First-principles data

Q: What does rev-vdW-DF2 give for an adlayer of CN on Al-terminated Ni2Al3(10-11) (1.21 nm² cell) (remark: not checked against measurements; the surface itself rearranges; may be far too high, as forms that rebuild the surface were set aside)?
A: The mean formation energy per adsorbate at 10.8 per nm², referenced to CH$_4$(g), NH$_3$(g) and H$_2$(g) is 2.58 eV.

Q: What does r²SCAN give for an O atom (bonded to 2 Ga and 1 Zn; 2.87 Å from the defect) at an O vacancy holding one H (charge -1; as H on metal; the missing O was bonded to 3 Ga; nearest metals Ga at 1.6 Å, Ga at 1.7 Å, Ga at 2.2 Å, Ga at 3.2 Å and Ga at 3.3 Å) in gallium zinc oxide (amorphous, 5 Ga per 1 Zn) (remark: such values missed their lab check; a learned potential made the glass; metals trap two of the electrons)?
A: The C_Q (e²qQ/h) of ¹⁷O is 5.82 MHz and the asymmetry parameter η of the electric field gradient tensor is 0.45.

Task: estimate the HSE06 on r2SCAN geometries result for an O atom (bonded to 2 In and 2 Zn; 3.25 Å from the defect) at an O vacancy (charge +2; the missing O was bonded to 1 Ga and 2 Zn; nearest metals Zn at 2.1 Å, Ga at 2.1 Å, Zn at 2.9 Å, In at 2.9 Å and Ga at 3.1 Å) in a-InGaZnO$_4$ (cooling rate 3 K/ps) (remark: such values missed their lab check; a learned potential made the glass; includes a lasting rearrangement of the glass).
Answer: C_Q (e²qQ/h) of ¹⁷O 2.80 MHz

Q: What does r2SCAN+rVV10 give for the reaction Ge-Ge + HF → Ge-F + H-Ge of one molecule with one Ge-Ge bond in glassy GeSe (at one 2.59 Å bond picked for a low transition state, with the attacked Ge bonded to 2 Se and 1 Ge, and the leaving Ge to 3 Se and 1 Ge at angles of 107°, 116° and 122° to the bond) (remark: this method missed its lab check on reaction energies; a learned potential made the glass)?
A: The E(product) − E(empty glass) − E(free molecule) is -0.26 eV.

Task: estimate the r²SCAN result for a Ga–N defect pair (Ga$_{\mathrm{Al}}$–N$_{\mathrm{O}}$) in alpha-aluminum(III) oxide (R-3c, rhombohedral) (charge +3, atom: Ga with 5 O at 1.82 to 2.12 Å, part of the defect).
Answer: QTAIM atomic charge of Ga in the ground state 1.93 e

Q: What does PBEsol on r2SCAN+rVV10 geometries give for a shorted capacitor of polar (Pca21) Hf0.5Zr0.5O2 (001) between Ti-ended TiN(111) electrodes (8 cation planes thick, ordered alloy, rock-salt TiN strained to fit the film, abrupt single-domain model, polarization counted from cubic fluorite, with Hf in place of all the outermost cations at its top interface, at the bottom electrode) (remark: the same calculation in r2SCAN+rVV10 missed its lab check; includes any change in the interface's bonding)?
A: The change in electron barrier height on polarisation reversal (pointing away from the electrode minus towards it) is 0.43 eV.

Q: What does r²SCAN give for an Ta atom dissolved interstitially in amorphous Ru$_{70}$Ta$_{30}$ (relaxed from the largest voids, mean over sites) (remark: a learned potential made the glass)?
A: The net atomic charge of Ta from Bader analysis, saddle point of the easiest hop is 1.09 e, the atomic volume of Ta from Bader analysis, saddle point of the easiest hop is 14.1 Å3, the Ta magnetic moment at the saddle point of the easiest hop is 0 Bohr magnetons and the minimum Ta–neighbour separation at the saddle point of the most facile hop is 2.49 angstrom.

Q: What does harmonic transition-state theory on optB88-vdW//rev-vdW-DF2 give for chlorine transfer to the surface (MoCl$_5$* → MoCl$_4$* + Cl*) on tetragonal MoSi$_2$(112) with Si termination and an initial Cl adatom density of 4.8 nm⁻² (1.24 nm² cell) (remark: the same calculation in rev-vdW-DF2 missed its lab check on clean surfaces' barriers; the surface itself rearranges; the layer rearranges into a higher form than its reference, and a lower one may exist; it may split as it lands; may be too fast, as any rise to the separated fragments isn't counted)?
A: The log10 of the forward rate constant in s⁻¹ at 200 °C is 7.5, the log10 of the forward rate constant in s⁻¹ at 300 °C is 8.5 and the log10 of the forward rate constant in s⁻¹ at 400 °C is 9.1.

Q: What does optB86b-vdW give for a bilayer of GaSe-type GaInSe2 (Se-Ga-In-Se from the bottom) on GaSe-type GaInSe2 (Se-In-Ga-Se from the bottom) sliding from AbbA BccB to AbbA CaaC stacking (sites lettered from the bottom, anions in capitals) (remark: not checked against measurements)?
A: The a (constrained to the monolayer lattice constant a$_{ML}$) is 3.893 angstrom, the change in the electrostatic potential offset (upper vacuum plateau minus lower) is 44.1 mV, the switchable 2D polarization (half the absolute change in out-of-plane dipole moment per unit area) is 0.195 pC/m, the 2D stiffness coefficient C11 of a single layer is 60.9 N/m and the 2D stiffness coefficient C12 of a single layer is 15.4 N/m.

Q: What does PBEsol + Landauer transport give for P at the Σ17 (410)[001] symmetric-tilt GB of fcc Cu (substituting for Cu, 1.26 solute atoms per nm²) (remark: the same calculation in r2SCAN missed its lab check on pure metals' clean boundaries; may not be converged)?
A: The ΔRA relative to the clean boundary is 0.098 fΩ m², the areal resistance is 0.226 fΩ m², the R̄ is 20.5 % and the ballistic Landauer conductance per unit area is 0.9056 ×10¹⁵ S/m².

Task: estimate the RPBE//rev-vdW-DF2 result for H$_2$ adsorbed on (111)-oriented, Al/Sc-terminated Al$_3$Sc after prior adsorption of 8.6 Cl atoms per nm² (1.16 nm² cell) (remark: the same calculation in rev-vdW-DF2 missed its lab check on clean surfaces).
Answer: adsorption energy E$_{ads}$ (negative = bound) 0.02 eV

Task: estimate the HSE result for Si on Hf's site next to Sn on Hf's site in monoclinic HfO2 (P21/c) (in its lowest form at each charge) (remark: not checked against measurements).
Answer: lowest principal elastic dipole moment at charge -2 and E$_F$ = E$_v$ (positive sign: defect expands the lattice) 0.2 eV, P$_2$ (principal elastic dipole components ordered P$_1$ ≤ P$_2$ ≤ P$_3$, positive = expansive), q = -2, E$_F$ = E$_{VBM}$ 17.5 eV and maximum eigenvalue of the elastic dipole tensor P$_{ij}$ for q = -2 and E$_F$ = E$_{VBM}$ (positive = expansive) 26.6 eV

Q: What does rev-vdW-DF2 on r2SCAN+rVV10 geometries give for the reaction Si-Si + H2S → Si-SH + H-Si of one molecule with one Si-Si bond in hydrogenated amorphous silicon carbide (a-SiC:H, 42 at.% H, Si$_{40}$C$_{44}$H$_{60}$ cell) (at one 2.31 Å bond picked as typical, with the attacked Si bonded to 1 H, 2 C and 1 Si, and the leaving Si to 2 C and 2 Si at angles of 103°, 113° and 114° to the bond) (remark: barely checked against measurements; the glass is a bond-switching model; other bonds change too; probably about 0.2 eV too low, to judge by coupled cluster on molecules)?
A: The ΔE‡ (relative to the separated gas molecule and glass) is 2.40 eV and the energy barrier relative to the most stable pre-reaction complex at the bond is 2.04 eV.

Q: What does optB86b-vdW on r2SCAN geometries give for Mg diffusion via vacancies in dinickel silicide (Pnma, orthorhombic) (on Ni's site, paired with a vacancy of Ni, axes b < a < c) (remark: not checked against measurements; activation energies built on it missed their lab check)?
A: The E$_m$ along [100] is 1.48 eV, the upper bound on E$_m$ for in-plane migration in (001) is 1.56 eV, the upper-bound activation energy for migration in three dimensions is 1.82 eV and the maximum saddle-point energy of the dopant-moving jumps, with the lowest dopant–vacancy pair as zero is 1.34 eV.

Task: estimate the transition-state theory on RPBE//r2SCAN+rVV10 result for the reaction O-Mn(iPr-amd)* + H2 → O-MnH* + HiPr-amd (co-reactant's ligand exchange; following O-H* + Mn(iPr-amd)2 → O-Mn(iPr-amd)* + HiPr-amd; the grafted Mn is bonded to one O and one OH of the surface; iPr-amd = N,N'-diisopropylacetamidinato) on SiO$_2$(101) surface (α-cristobalite) bearing 4.9 OH/nm² as single silanols (1.63 nm² cell) (remark: r2SCAN+rVV10 missed its lab check on barriers; a lower path may exist).
Answer: log10(rate/s⁻¹) per free site from the gas at 1 Torr, 100 °C -9.7, log10(rate/s⁻¹) per free site from the gas at 1 Torr, 200 °C -6.9, log10(rate/s⁻¹) per free site from the gas at 1 Torr, 300 °C -5.0 and log10(rate/s⁻¹) per free site from the gas at 1 Torr, 400 °C -3.7

Task: estimate the r²SCAN result for Rh incorporated on the Ta sublattice in tantalum(IV) carbide (Fm-3m, cubic) (remark: not checked against measurements).
Answer: dissolution energy of Rh with elemental bulk Rh and Ta as reference states 3.69 eV